crystal; symmetry; case; method; remark; result; measured
OsRh3B8; Amm2; -2.4% biaxial strain in the (001) plane, other dimensions held; LDA; -; "electronic DOS in a window of about ±0.4 eV centered on the Fermi energy 0.408 states/eV per atom; E(ε) − E(0) 23.01 meV per atom; avg. in-plane stress (+ = tension) -18.36 GPa"; -
Nb4AlC3; P6_3/mmc; +3.6% shear strain between [1-100] and [11-20]; rev-vdW-DF2; -; electronic DOS in a window of about ±0.4 eV centered on the Fermi energy 0.292 states/eV per atom; -
Lu2Bi2AsCl; P3m1; at 4 GPa; LDA+SOC; -; electronic DOS in a window of about ±0.4 eV centered on the Fermi energy 0.649 states/eV per atom; -
Ba2LaCu3O7; Pmmm; +3% biaxial strain in the (001) plane; PBEsol; doubtful; electronic DOS in a window of about ±0.4 eV centered on the Fermi energy 0.459 states/eV per atom; -
Li2Pt7Pd7; Cm; -0.8% biaxial strain in the (010) plane; AM05; -; electronic DOS in a window of about ±0.4 eV centered on the Fermi energy 1.078 states/eV per atom; -
HfFe2SnSb; I4mm; -; PBE; not the ground state; "electronic DOS in a window of about ±0.4 eV centered on the Fermi energy 0.860 states/eV per atom; maximum local spin moment 2.557 μB"; -
InB5N5P; P3m1; -; LDA; -; electronic DOS in a window of about ±0.4 eV centered on the Fermi energy 0.145 states/eV per atom; -
ordered PdTe0.5Se1.5; Pc; -; r2SCAN+rVV10; -; electronic DOS in a window of about ±0.4 eV centered on the Fermi energy 0.563 states/eV per atom; -
Zr2WVO8; Cmmm; -; WC; -; "electronic DOS in a window of about ±0.4 eV centered on the Fermi energy 0.463 states/eV per atom; spin polarization near the Fermi level 69.43 %; maximum local spin moment 2.122 μB"; -
TaVW2S8; Pmm2; on the lattice of TaNbW2S8; r2SCAN; -; "electronic DOS in a window of about ±0.4 eV centered on the Fermi energy 0.156 states/eV per atom; spin polarization near the Fermi level -34.99 %; maximum local spin moment 1.283 μB"; -
Ti2ZrNbGe2Si6; C222; +1.6% biaxial strain in the (010) plane; PW91; -; electronic DOS in a window of about ±0.4 eV centered on the Fermi energy 0.297 states/eV per atom; -
ordered TiTa0.5Nb0.5O4; C2/m; -; PBE; -; "electronic DOS in a window of about ±0.4 eV centered on the Fermi energy 0.478 states/eV per atom; spin polarization near the Fermi level 41.47 %"; -
NbS2 (niobium(IV) sulfide); -; isolated sheet, on the lattice of MoS2; revPBE; -; electronic DOS in a window of about ±0.4 eV centered on the Fermi energy 0.477 states/eV per atom; -
Fe6PtNi5; P4/mmm; -1.6% uniaxial strain along [110]; PBE; -; "electronic DOS in a window of about ±0.4 eV centered on the Fermi energy 0.781 states/eV per atom; spin polarization near the Fermi level -49.41 %; maximum local spin moment 2.701 μB; E(ε) − E(0) 1.335 meV per atom; uniaxial stress (tension positive) -2.101 GPa"; -
Fe3CoNi8; Pmmm; -; PBEsol; -; "electronic DOS in a window of about ±0.4 eV centered on the Fermi energy 0.822 states/eV per atom; spin polarization near the Fermi level -52.79 %; maximum local spin moment 2.805 μB"; -
ordered SnGe2Ta0.5Nb1.5Sb; I4mm; -; WC; -; electronic DOS in a window of about ±0.4 eV centered on the Fermi energy 0.337 states/eV per atom; -
Mo3Fe3N; Fd-3m; -3% uniaxial strain along [110]; PBE; "not the ground state; doubtful: the cells may be in different spin or electronic states, so their differences needn't come from the stated change"; "electronic DOS in a window of about ±0.4 eV centered on the Fermi energy 1.019 states/eV per atom; spin polarization near the Fermi level 2.52 %; maximum local spin moment 1.454 μB; E(ε) − E(0) 7.209 meV per atom"; -
Co2P; Pnma; -2.25% uniaxial strain along [001], other dimensions held; PBEsol; doubtful; electronic DOS in a window of about ±0.4 eV centered on the Fermi energy 0.913 states/eV per atom; -
MnTe (manganese monotelluride); Cmcm; -; PBEsol; -; "electronic DOS in a window of about ±0.4 eV centered on the Fermi energy 0.646 states/eV per atom; maximum local spin moment 3.644 μB"; MnTe (NiAs type, P63/mmc): ordered moment 5 μB (for Mn)
Ni2Cu3Al; Pm; -; LDA; -; "electronic DOS in a window of about ±0.4 eV centered on the Fermi energy 0.744 states/eV per atom; spin polarization near the Fermi level -29.77 %; maximum local spin moment 0.388 μB"; -
Ta2NbC3; P-6m2; -2% uniaxial strain along [0001]; PBEsol; -; electronic DOS in a window of about ±0.4 eV centered on the Fermi energy 0.410 states/eV per atom; -
RuCo2NiSi8; Cm; at 4 GPa; r2SCAN; -; electronic DOS in a window of about ±0.4 eV centered on the Fermi energy 0.315 states/eV per atom; -
PdSe (palladium monoselenide); P4_2/m; -3.6% uniaxial strain along [110]; RPBE; -; electronic DOS in a window of about ±0.4 eV centered on the Fermi energy 0.219 states/eV per atom; -
Ti3WSi8; Amm2; -; PBE; -; electronic DOS in a window of about ±0.4 eV centered on the Fermi energy 0.484 states/eV per atom; -